compound & symmetry & system & method & remark & result \\
\hline
α-Al$_{2}$O$_{3}$ & - & lanthanum dopant on an aluminum site & r2SCAN & - & number of unpaired electrons in the +1 charge state 1; number of unpaired electrons in the 0 charge state 0.0 \\
hydrogen transfer from adsorbed SiHCl to the Si-terminated TiSi(210) surface (b < c < a setting) to form adsorbed SiCl & - & - & RPBE//rev-vdW-DF2 & - & activation energy from the adsorbed reactant 0.57 eV \\
4H-SiC & P63mc & interstitial Pt, net spin 0 μB at charge +2 and 1 μB at charge +1 & DD-r2SCAN & other motions may carry the capture; such barriers missed their lab check, and real ones can be far lower & Marcus activation energy for electron capture by the defect in charge state +2 2.10 eV \\
β-Si3N4 & P63/m & Sn migration by the interstitial mechanism, path: the lowest for long-range travel along one line, charge +2 & HSE06 & not checked against measurements & activation energy for migration 0.09 eV; migration volume (positive if pressure raises the barrier) 0.2 Å³; dE_m/dε for in-plane biaxial strain, (001) plane (ε > 0 in tension) -12 meV/%; strain coefficient of the migration energy under uniaxial tension along [100] -3 meV/% \\
the gas-phase reaction In(NEtMe)3 + NH3 → In(NH2)(NEtMe)2 + HNEtMe & - & - & r2SCAN-D4//PBE0-D3(BJ) & not checked against measurements; the saddle lies below the separated products; the reactants first form a complex; the barrier from the reactants' complex may be much higher & one-step enthalpic barrier at 298 K, measured from the isolated reactants -42.9 kJ mol⁻¹ \\
substitutional F at the O site in a-InGaZnO with In:Ga:Zn = 1:1:2 & - & nearest neighbors of the original O atom: Zn (1.98 Å), In (2.11 Å), Zn (2.13 Å), In (2.21 Å), E$_{F}$ = E$_{C}$, vs. ½F$_{2}$ and ½O$_{2}$ & HISS & a learned potential made the glass; not checked against measurements; one site in one model & E$_{f}$ (q = +1) -0.39 eV; E$_{f}$ (q = -1) 1.53 eV \\
the gas-phase reaction RhCp(CO)(PEt3) → RhCp(PEt3) + CO & - & - & a collision-limit estimate on PBE0-D3(BJ) & not checked against measurements; a ground state's spin is unsure & log10 k$_{∞}$ (s⁻¹), upper bound, 200 °C -10.8; log10 k$_{∞}$ (s⁻¹), upper bound, 300 °C -5.8; log10 k$_{∞}$ (s⁻¹), upper bound, 400 °C -2.2 \\
interstitial H in the subsurface of Al/Ir-terminated IrAl(110) & - & 2.0 H/nm², most stable site at depth ≤ 2.15 Å & rev-vdW-DF2 & - & height of H relative to the top atomic plane of the clean surface -0.62 Å; r(H–nearest Ir) 1.74 Å; r(H–nearest Al) 1.94 Å; Bader charge of the hydrogen atom -0.39 e \\
aqueous oxidation of the Si-Si bond of SiH2(OH)-SiH2BH3⁻ (a cluster model of boron-doped silicon) by HO2⁻ & - & multistep oxidation in 1 M etchant with 3 extra explicit solvent waters & LC-ωPBE-D3(BJ)/SMD//B3LYP-D4 & this method missed its lab check; continuum solvation is poor at so high a charge & Gibbs free energy barrier at 25 °C (largest rise from the reactants or any preceding minimum) 78.3 kJ mol⁻¹; per-bond log10 TST rate (rate in s⁻¹) for 1 M etchant at T = 25 °C -0.9 \\
Br$_{2}$ on 2×1-reconstructed Si$_{0.5}$Ge$_{0.5}$(100) with both atoms of each dimer capped by one H & - & 0.82 intact molecules per nm² & RPBE-D3//r2SCAN+rVV10 & not checked against measurements; one random arrangement of the alloy; at best metastable, as a reacted form is lower in r2SCAN+rVV10 & adsorption energy E$_{ads}$ (negative = exothermic) -0.41 eV \\
gas-phase dissociative ionization e⁻ + AlEt3 → AlEt2 + C2H5⁺ + 2 e⁻ & - & - & r2SCAN-D4//ωB97X-D3(BJ) & not checked against measurements & thermodynamic threshold (T = 0 K) 11.25 eV \\
gaseous Ta(OMe) & - & name: methoxotantalum & ωB97X-D3(BJ) & - & zero point energy (ZPE) 1.129 eV; minimum harmonic frequency ω$_{min}$ 100 1/cm; max. harmonic vib. freq. 3151 1/cm \\
NO adsorbed on Ir(211) & - & surface cell area 1.09 nm² & optB88-vdW//rev-vdW-DF2 & - & average adsorption energy per adsorbate at a coverage of 0.9 nm⁻² (negative if bound) -2.85 eV; average adsorption energy per adsorbate at a coverage of 3.7 nm⁻² (negative if bound) -2.80 eV; average adsorption energy per adsorbate at a coverage of 5.5 nm⁻² (negative if bound) -2.60 eV; average adsorption energy per adsorbate at a coverage of 7.3 nm⁻² (negative if bound) -2.43 eV; average adsorption energy per adsorbate at a coverage of 9.1 nm⁻² (negative if bound) -2.36 eV; average adsorption energy per adsorbate at a coverage of 11.0 nm⁻² (negative if bound) -2.25 eV \\
bare p(2x2) Si(100) slab with buckled Si–Si dimers & - & band of the C-H stretch of CH2 bonded to C and N (mixed with the symmetric C-H stretch of CH3 bonded to N; the lower in wavenumber of 2 such; 2 modes per cell) at the reacting site after the step Hf(NEtMe)4 → Hf(NEtMe)3* + NEtMe*, cell area 1.2 nm² & PBEsol & the product may have lower forms & average interatomic distance in the bonds that stretch 1.116 Å \\
model native oxide of Mo: a-MoO$_{3}$, 4.1 OH nm⁻² & - & reaction C6H6N* + H2O → aniline + OH* at a full inhibitor layer of aniline (bound by aniline + OH* → C6H6N* + H2O; 2.7 per nm²), 1.46 nm² supercell & r2SCAN+rVV10 & this method missed its lab check on layers' densities and losses; one patch of a glass that a learned potential made & ΔE$_{rxn}$ (separated reactants → separated products) 0.12 eV \\
gas-phase reaction BH2N(C(CH3)(NCH3))(CH3) → BH2N(C(CH3)(N))(CH3) + CH3 & - & - & rev-vdW-DF2//PBE0-D3(BJ) & not checked against measurements & molar enthalpy of reaction at 298 K 330.9 kJ mol⁻¹ \\
tetragonal rutile SnO$_{2}$ & - & copper dopant on a tin site & r2SCAN with HSE06 band edges & this method missed its lab check & most positive stable charge state 1 e; lower end of the stable charge-state range -1 e \\
normal-density amorphous SiO$_{2}$ generated by bond switching & - & one CH4 molecule, lowest-energy site in one cell, centered 3.25 Å from the nearest atom of the pristine glass, shortest contact H–O 2.41 Å & r2SCAN on r2SCAN+rVV10 geometries & not checked against measurements; the glass is a bond-switching model & ΔE$_{sol}$ (free gas → dissolved state, negative if exothermic) -0.05 eV \\
polar o-Hf$_{0.5}$Zr$_{0.5}$O$_{2}$ with 3.12% of the cations replaced by Ca and 1.56% of the O sites left vacant as compensation & - & mechanically free, single SQS configuration Zr$_{16}$Hf$_{15}$CaO$_{63}$, uniform polarization flip, spacer layers turn polar and polar layers turn into spacers & r2SCAN+rVV10 & the band's highest image may be no saddle; another path to the same state is lower & cell volume per cation at the saddle point 36.43 Å³; theoretical bandgap energy (at the transition state) 4.1 eV \\
elementary step SiClF* + * → SiF* + Cl* on tetragonal WSi$_{2}$(112) with Si termination & - & - & harmonic transition-state theory on rev-vdW-DF2 & this method missed its lab check on barriers & log10(k$_{f}$/s⁻¹) at 200 °C 9.3; log10(k$_{f}$/s⁻¹) at 300 °C 9.8; log10(k$_{f}$/s⁻¹) at 400 °C 10.2 \\
monoclinic ZrO$_{2}$ & P2$_{1}$/c & calcium dopant on a zirconium site, total magnetic moment 1 μB for q = -1 and 0 μB for q = -2 & HSE06 & one charge is never the lowest (negative U); from an extrapolated curve; such values missed their lab check & Franck–Condon energy E$_{FC}$ in final charge state -1, from the ground-state geometry of initial charge state -2 1.18 eV; Huang–Rhys factor S for relaxation in charge state -1 from the geometry of charge state -2 28 \\
the gas-phase dissociation TaCl3(NEtMe)⁻ → TaCl3 + NEtMe⁻ & - & - & ωB97M-V//ωB97X-D3(BJ) & not checked against measurements; a ground state's spin is unsure; spin-contaminated & dissociation energy at 0 K 4.29 eV \\
the gas-phase dissociative electron attachment e⁻ + SiH(OSiH3) → Si(OSiH3)⁻ + H & - & - & r2SCAN-D4//ωB97X-D3(BJ) & not checked against measurements & thermodynamic threshold (T = 0 K) 2.04 eV \\
CHNH$_{2}$* → NH$_{2}$* + CH* step on the Si-terminated IrSi(011) surface, indexed with b < a < c & - & - & harmonic transition-state theory on r2SCAN+rVV10//rev-vdW-DF2 & the same calculation in rev-vdW-DF2 missed its lab check on barriers & log10(k$_{f}$/s⁻¹) at 200 °C 7.0; log10(k$_{f}$/s⁻¹) at 300 °C 8.1; log10(k$_{f}$/s⁻¹) at 400 °C 8.9; log₁₀(k_−1/s⁻¹), reverse step, per site with θ = 1 for each reacting adsorbate, T = 300 °C 6.4 \\
an N dangling bond (backed by three Ga) near the interface of Al2SiO5 on GaN(0001) & - & 1.1 Å into the GaN from interface 2, the N face, (000-1), of GaN against Al2SiO5, total charge +1, reaction: among the atoms of N-H + H on an anion, a step that breaks N-H, Al-O, O-H, O-Al, Al-O and Al-O and forms N-H, Al-O, O-Al, Al-O, O-Al and O-H & HSE06 & one path at one site in one model; a more direct path may be much lower; an end point may not be fully relaxed; more than one step, with one saddle converged; the path dips below its start; not checked against measurements & forward reaction barrier 0.55 eV \\
the gas-phase dissociation IrH3⁻ → IrH2 + H⁻ & - & - & ωB97M-V//ωB97X-D3(BJ) & not checked against measurements & dissociation energy at 0 K 3.30 eV \\
clean ruthenium (0001) surface & - & reaction Ru(C6H6)(chd) → C12H13Ru* + H* (by C-H scission; Ru(C6H6)(chd) = (benzene)(1,3-cyclohexadiene)ruthenium) at a full inhibitor layer of acetylacetone (enol) (bound by Hacac → C5H7O2* + ½ H2; 2.5 per nm²), surface cell area 1.57 nm², p = 10 Pa & transition-state theory on optB88-vdW//r2SCAN+rVV10 & not checked against measurements; an unconfirmed saddle; assumes that the H is carried off; the inhibitors move aside, over an unknown barrier; with estimated vibrations & log10 of the net turnover frequency in s⁻¹ at 150 °C, neglecting competing reactions -0.7; log10 of the net turnover frequency in s⁻¹ at 250 °C, neglecting competing reactions -0.8; log10 of the net turnover frequency in s⁻¹ at 350 °C, neglecting competing reactions -0.8 \\
regular O atom near the a-HfO$_{2}$/a-In$_{2}$O$_{3}$ interface & - & 1.3 Å into the amorphous In2O3 from interface 1, total charge +1, reaction: O-H → H on another O, sought towards the channel's middle & HISS & one path at one site in one model; not checked against measurements & forward reaction barrier 0.13 eV; reverse barrier 0.58 eV; reaction energy ΔE$_{r}$ (E$_{FS}$ − E$_{IS}$) -0.45 eV \\
TaAl$_{3}$ & I4/mmm & interstitial aluminum, Al-Al dumbbell on the Al site, approximately along ⟨001⟩, D0_22 structure & PBEsol + dilute-defect thermodynamics with r2SCAN vibrations & not checked against measurements & log₁₀ of the thermal-equilibrium defect concentration per lattice site at 400 °C at exact stoichiometry -28.8; base-10 logarithm of the equilibrium number of defects per lattice site at 400 °C in off-stoichiometric material with 0.2 at.% excess aluminum -26.6; base-10 logarithm of the equilibrium number of defects per lattice site at 400 °C in off-stoichiometric material with 0.2 at.% excess tantalum -30.4 \\
cubic ZnS & - & hydrogen interstitial defect next to a sodium dopant on a zinc site, charge 0, C3v symmetry, local vibrational mode: the 3rd highest of 8, 2-fold degenerate & PBEsol at r2SCAN's lattice & - & ω$_{harm}$ (64-site cell, 1 k-point) 372 1/cm \\
gaseous TeMe(NHMe)⁻ & - & doublet, anion of: methyl(methylamido)tellurium & ωB97X-D3(BJ) & the ion is at best metastable & zero point energy (ZPE) 2.388 eV \\
a-In–Ga–Zn–O with cation ratio In:Ga:Zn = 4:1:1 & - & Ga atom (neighbours O at 1.85, 1.89, 1.90, 1.91 and 2.13 Å; nearest metal Ga at 2.88 Å), non-defective cell, melt-quench realization 4 & HSE06 ΔSCF on r2SCAN geometries & not checked against measurements; a learned potential made the glass & Ga 2p chemical shift in binding energy, referenced to the average of all Ga sites in the defect-free film -0.05 eV \\